First-principles data

MACE-MPA-0 (machine-learned potential) run on Ta4N5 (#87), (100) surface, 3.4 Å film finished: γ_surf = 1.88 J/m²
DFT-PBEsol run on BaV2CoO8 (#147), (10-10) surface, 8.9 Å film (remark: doubtful) finished: γ_surf = 0.59 J/m²
TPSS run on pyrite-type GeN2 (Pa-3), (110) surface, 8.3 Å film (remark: doubtful: it includes the strain energy of another functional's geometry) finished: γ_surf = 2.35 J/m²
DFT-HSE06 run on TiPo (P63/mmc), (10-10) surface, 9.7 Å film (remark: doubtful: it includes the strain energy of another functional's geometry) finished: γ_surf = 0.37 J/m²
WC run on LaOsGe3 (#107), (100) surface, 17.7 Å film (remark: doubtful: it includes the strain energy of another functional's geometry) finished: γ_surf = 1.33 J/m²
DFT-HSE06 run on MgIrGe (#129), (100) surface, 6.1 Å film (remark: doubtful: it includes the strain energy of another functional's geometry) finished: γ_surf = 1.41 J/m²
r2SCAN+SOC run on La2Cu3Ga6 (#189), (10-10) surface, 19.7 Å film (remark: doubtful: it includes the strain energy of another functional's geometry) finished: γ_surf = 1.23 J/m²
DFT-PBEsol run on FeNi2 (#139), (110) surface, 8.7 Å film finished: γ_surf = 2.71 J/m²
SevenNet-l3i5 (machine-learned potential) run on HfTi5In6 (Immm), (001) surface, 12.6 Å film finished: γ_surf = 1.09 J/m²
DFT-PBEsol run on CoAsS (#29), (010) surface, 5.5 Å film finished: γ_surf = 1.39 J/m²
HSEsol run on SrCaSn (#216), (110) surface, 8.2 Å film (remark: doubtful: it includes the strain energy of another functional's geometry) finished: γ_surf = 0.63 J/m²
DFT-r2SCAN run on V2GeO6 (C2/m), (100) surface, 6.9 Å film finished: γ_surf = 0.67 J/m²
HISS run on La4Zn3Ga (#166), (11-20) surface, 13.1 Å film (remark: doubtful: it includes the strain energy of another functional's geometry) finished: γ_surf = 0.84 J/m²
SCAN+rVV10 run on Co2AlSi (#123), (110) surface, 11.4 Å film (remark: doubtful: it includes the strain energy of another functional's geometry) finished: γ_surf = 2.42 J/m²
DFT (LDA) run on D019 Co3Pt, (0001) surface, 8.2 Å film (remark: doubtful: it includes the strain energy of another functional's geometry) finished: γ_surf = 2.56 J/m²
SOGGA run on SrTiF6 (#166), (11-20) surface, 14.3 Å film (remark: doubtful: it includes the strain energy of another functional's geometry) finished: γ_surf = 0.12 J/m²